DFT results

Compound & Space group & System & Functional & Remark & Result \\
\hline
CHCHCHC(ads) → CHCHC(ads) + CH(ads) on ZrSi$_2$(021) (Si termination, axis order c < a < b) & - & - & harmonic transition-state theory on r2SCAN+rVV10//rev-vdW-DF2 & the same calculation in rev-vdW-DF2 missed its lab check on barriers & log10 k$_f$(200 °C) in s⁻¹ -0.1; log10 k$_f$(300 °C) in s⁻¹ 2.3; log10 k$_f$(400 °C) in s⁻¹ 3.9; lg(k$_{rev}$/s⁻¹) at 300 °C, site-normalised, unit coverages -5.5 \\
GaN/Si$_3$N$_4$ heterostructure formed on the polar surfaces of GaN & - & Ga atom (bonded to 3 N at 1.98 to 2.01 Å and 1 Si at 2.52 Å; 0.0 Å from the defect's centre; 0.5 Å into the GaN from the interface at the Ga face (0001) of GaN) at a Ga dangling bond (backed by three N) (charge -1; 0.5 Å into the GaN from the interface at the Ga face (0001) of GaN) in a stack & HSE06 ΔSCF & atoms' shifts narrowly missed their lab check; one small model of the interface; the defect has rebonded away from its first site & E$_B$(Ga 2p, with defect) − E$_B$(Ga 2p, same atom without defect) -0.43 eV \\
bare Mo(110) slab & - & Cl atom (bonded to Si, and to Mo of the surface) of intact adsorbed SiMe3Cl, surface coverage 0.89 nm⁻² & PBEsol ΔSCF on r2SCAN+rVV10 geometries & not checked against measurements; at best metastable, as a reacted form is lower & core-level Cl 2p3/2 binding-energy shift (relative to Cl bonded to Si in gaseous SiMe3Cl, after adding the adsorbate-free surface's work function) -0.59 eV \\
an isolated pair of neutral Al and Ar atoms & - & lowest electronic state found, positive if the Ar end is positive & scalar-relativistic r2SCAN & - & dipole moment with the atoms 0.4 Å apart -0.92 D; dipole moment with the atoms 0.45 Å apart -0.52 D; dipole moment with the atoms 0.5 Å apart -0.74 D; dipole moment with the atoms 0.6 Å apart 1.89 D; dipole moment with the atoms 0.7 Å apart 2.51 D; dipole moment with the atoms 0.8 Å apart 2.89 D \\
antipolar Pbca ZrO$_2$ (210) slab in vacuum (7 cation layers) & - & indices based on a 10.1 × 5.3 × 5.1 Å unit cell, bare surfaces & r2SCAN+rVV10 & not checked against measurements & specific surface energy (mean of both faces) 2.0 J/m2; relative energy ΔE referenced to monoclinic P21/c bulk 666.2 meV per cation; bulk energy of the parent phase with respect to monoclinic P21/c bulk 21.0 meV per cation; abs. face-to-face vacuum-level offset 0.13 eV \\
Y in place of Hf at the 180° domain wall on (010) in polar orthorhombic (Pca21) Hf0.5Zr0.5O2 & - & with the tetragonal pattern kept and the polar layers in register, cations ordered in planes that alternate along c, charge -1, defect at (0, 0, 0) of the non-polar parent's cell, one defect per 53 Å² of wall, wall moving with oxygen staying in its cation tetrahedron & PBEsol on r2SCAN+rVV10 geometries & not checked against measurements; uncorrected for its images' field, which can attract the wall & overall barrier to wall passage through the defect, lower-barrier direction 0.313 eV; overall migration barrier of the domain wall past the defect in the harder direction 0.422 eV \\
clean TiN(100) & - & reaction MoCl5 → MoCl4* + Cl* at a full inhibitor layer of butanethiol (bound by BuSH → C4H9S* + ½ H2; 5.6 per nm²), 1.78 nm² surface unit cell & r2SCAN+rVV10 & not checked against measurements; other bonds change too; the inhibitors move aside, over an unknown barrier; the reference layer relaxed to a lower form; the top may be a constrained point on the way into the layer & transition-state energy relative to the separated reactants 1.54 eV; inhibitor-induced shift in transition-state energy (inhibited minus uninhibited surface, each at its best site) 7.17 eV \\
amorphous HfO2 & - & reaction Hf-O + CH3OH → Hf-OCH3 + H-O of one molecule with one Hf-O bond, at one 2.2 Å bond picked as typical, with the attacked Hf bonded to 8 O, and the leaving O to 3 Hf at angles of 103° and 144° to the bond & r2SCAN on r2SCAN+rVV10 geometries & barely checked against measurements; a learned potential made the glass; other bonds change too; probably about 0.2 eV too low, to judge by coupled cluster on molecules; the search is unsure in glasses with a metal; the attacked bond doesn't fully break & energy of the activated complex relative to the free gas and the bare glass 4.88 eV \\
Cl-covered Ag(111) (0.9 Cl atoms per nm² on the terrace) & - & etch step *AgCl + *Cl → AgCl2(g) (the Ag is an adatom, and takes Cl from the terrace), surface unit cell of 1.15 nm² & r2SCAN+rVV10 & not checked against measurements; the open-shell product is less sure; the saddle may be that of another motion & overall activation energy with desorption included, taken as the largest climb from any state to a later one 3.81 eV \\
4-layer stack of InSe in AbbA BccB AbbA BccB stacking & - & stacking sequence read from the bottom up, capital letters denote anions & DFT (LDA) & not checked against measurements & a (constrained to the monolayer lattice constant a$_{ML}$) 3.951 angstrom; electrostatic potential jump from the vacuum below to the vacuum above -12.6 mV; out-of-plane polarization P_2D (positive upward) -0.112 pC/m \\
methylated amorphous SiO$_2$ as a model for SiOCH, with 2.8 Si–CH$_3$ nm⁻² and 1.4 OH nm⁻² & - & reaction O-H* + RuCp2 → O-Ru(C5H5)* + CpH (RuCp2 = bis(cyclopentadienyl)ruthenium), 1.45 nm² surface unit cell & optB88-vdW//r2SCAN+rVV10 & not checked against measurements; one patch of a glass that a learned potential made; the slab may have a lower form & ΔE$_r$ for forming the adsorbed products from the non-interacting reactants 0.16 eV; reaction energy from the separated reactants to the separated products 1.67 eV; product desorption energy 1.51 eV \\
gas-phase dissociative ionization e⁻ + SiH2Me → SiH2⁺ + CH3 + 2 e⁻ & - & - & PBE0-D3(BJ)//ωB97X-D3(BJ) & not checked against measurements & thermochemical threshold at 0 K 11.86 eV \\
zinc-blende SiGe & F$\bar{4}$3m & $\mathrm{B_{Ge}}$ center, an ordered alloy, charge -1, Td symmetry, atom: the defect's B, with 4 Si as neighbours & DFT-r2SCAN & - & Einstein wavenumber ν̃_E in the stiffest direction with the remaining atoms held fixed 544 cm⁻¹; single-atom vibrational frequency along the axis of intermediate stiffness with all other atoms frozen 544 cm⁻¹; single-atom vibrational frequency in the softest direction with all other atoms frozen 544 cm⁻¹ \\
third transition state in the aqueous cleavage of the Si-N bond of Si(CH3)2(NH2)-NHSiH3 (a cluster model of SiCN) by HF with H3O⁺ & - & 3 further explicit waters, etchant at 1 mol/L, its parts already together, associative path; at this point: Si-N breaks & ωB97M-V/SMD//B3LYP-D4 & - & Wiberg bond index of the Si–N bond to the leaving group 0.18; IAO net charge q(Si) of the central atom 1.68 e; charge of the departing N atom in the intrinsic atomic orbital basis -0.99 e \\
thermal ALD of NiSi on Ni/Si-terminated NiSi(111) from NiCl2, then Si2H6 & - & doses: 10 Pa for 2 s then 100 Pa for 10 s, with 5 s purges & a mean-field microkinetic model on r2SCAN+rVV10//rev-vdW-DF2 (worse than guessing on published processes) & this model missed its lab check; growth from the precursor alone may be false; some by-products' volatility is assumed; self-limited growth, off the film's composition; the amount may depend on the film's assumed reach & net Ni growth per cycle at 300 °C 25 atoms/nm²; net Si growth per cycle at 300 °C 50 atoms/nm²; net Ni growth per cycle at 400 °C 26 atoms/nm²; net Si growth per cycle at 400 °C 51 atoms/nm² \\
one Mo atom in W(110) (substitutional site, top surface layer) & - & - & r2SCAN+rVV10 on rescaled rev-vdW-DF2 geometries & the same calculation in rev-vdW-DF2 missed its lab check on pure metals & Mo_W defect formation energy with chemical potentials from solid Mo and solid W -0.19 eV; segregation energy E$_{seg}$ with respect to the same type of site at a depth of 4.4 Å (negative if this site is favoured) -0.16 eV \\
α-quartz GeO$_2$ & P3$_1$21 & $\mathrm{H_{i}}$ center, charge state 0, total spin 1/2, approximate point group C1 & PBEsol on HSE06 geometries & this charge is never the stable one & total spin population on the Ge atoms 0.46 electrons; total spin population on the H atoms 0.02 electrons; total spin population on the O atoms 0.52 electrons \\
the gas-phase dissociative ionization e⁻ + YHCl2 → YCl2⁺ + H + 2 e⁻ & - & - & CCSD(T)//ωB97X-D3(BJ) & not checked against measurements & thermochemical threshold at 0 K 9.66 eV \\
3C-SiC (F-43m) containing 3.0×10²¹ cm⁻³ of substitutional Bi_Si (6.25% of the Si sublattice) & - & periodic neutral impurities, r2SCAN lattice of the undoped host, spin-orbit coupling neglected & DFT-r2SCAN & not checked against measurements & Fermi level position above the CBM 0.898 eV \\
polar orthorhombic (Pca21) HfO2 with Gd on 3.12% of the cation sites, Sc on 3.12% of the cation sites and compensating vacancies on 1.56% of the O sites & - & stress-free, one quasi-random Hf30GdScO63 cell, uniform polarization reversal with the polar and spacer layers swapping roles & DFT-r2SCAN & not checked against measurements; another path to the same state is lower & polarization switching barrier 72.3 meV per formula unit \\
amorphous In-Ga oxide (In:Ga = 3:1) & - & O atom (neighbours Ga at 1.81 Å (which has 4 O), Ga at 1.99 Å (5 O), In at 2.10 Å (6 O)), defect-free, quenched sample 2, 1 eV broadening, energy scale calibrated to ZnO's measured peak & r2SCAN with a full core hole & such values missed their lab check; a learned potential made the glass & O K-edge onset energy (σ = 0.25 Mb) 532.15 eV; O K-edge XAS centroid (528–548 eV) 538.53 eV; O K-edge NEXAFS peak position (1st of 3) 534.8 eV; hν at the 2nd of 3 O K-edge absorption maxima 538.0 eV; energy of the 3rd of 3 absorption maxima at the oxygen K edge 540.1 eV \\
Cl on O's site in amorphous In-Ga oxide (In:Ga = 2:1) & - & at an O site originally bonded to Ga at 1.86 Å, Ga at 1.94 Å, In at 2.26 Å, Fermi level at the conduction band minimum, against ½Cl2 and ½O2 & DFT-HSE06 & a learned potential made the glass; not checked against measurements; one site in one model; includes a lasting rearrangement of the glass & ΔE$_f$ (charge -1) 3.87 eV \\
SiO2 on Si(110) (model 2) & - & Si atom (bonded to 4 O at 1.61 to 1.65 Å; 4.7 Å from the defect's centre; 4.1 Å into the amorphous SiO2 from the interface) at a Si dangling bond (backed by three O) (charge 0; spin moment 1 μB; 3.5 Å into the amorphous SiO2 from the interface) in a stack & HSE06 ΔSCF & atoms' shifts narrowly missed their lab check; one small model of the interface; the mean of any spin-split line; the frozen core made Si's shifts 12% too large in test molecules; includes this model's interface dipole & Si 2p BE shift (zero at the mean line inside defect-free Si) 4.19 eV \\
reaction CO$_2$* → CO* + O* on Rh(111) precovered with 9.9 CO per nm² & - & 1.01 nm² surface supercell & RPBE//rev-vdW-DF2 & the barrier may be too high, as the path starts above the reactants' lowest state & reverse activation barrier from the separately adsorbed products 1.09 eV; transition-state energy relative to the gas-phase reactant 2.38 eV; ΔE$_a$,app (covered − clean), with gas-phase reference states 1.30 eV \\